Q: What does anisotropic Eliashberg theory in PBEsol give for V₃N₂ (R3̄c, no. 167)?
A: The Tc obtained by solving the anisotropic Eliashberg equations is 5.5 K.

Q: What does anisotropic Eliashberg theory in PBEsol give for Ni₃Sn₇ (Im3̄m, no. 229)?
A: The Tc obtained by solving the anisotropic Eliashberg equations is 2.0 K.

Task: estimate the anisotropic Eliashberg theory in PBEsol result for HfTcB2 (Pnma).
Answer: Tc obtained by solving the anisotropic Eliashberg equations 0.6 K

Task: estimate the anisotropic Eliashberg theory in PBEsol result for Sr10Sb4O3 (I4/mmm).
Answer: Tc obtained by solving the anisotropic Eliashberg equations 0.2 K

Q: What does anisotropic Eliashberg theory in PBEsol give for ScTi₄N₅ (Immm, no. 71)?
A: The Tc obtained by solving the anisotropic Eliashberg equations is 6.1 K.

Q: What does anisotropic Eliashberg theory in PBEsol give for Al₅Si (P4/mmm, no. 123)?
A: The Tc obtained by solving the anisotropic Eliashberg equations is 9.4 K.

Q: What does anisotropic Eliashberg theory in PBEsol give for In3Se2S2 (C2/m)?
A: The Tc obtained by solving the anisotropic Eliashberg equations is 0.7 K.

Task: estimate the anisotropic Eliashberg theory in PBEsol result for CaZrAs₂ (R3̄m, no. 166).
Answer: Tc obtained by solving the anisotropic Eliashberg equations 0.0 K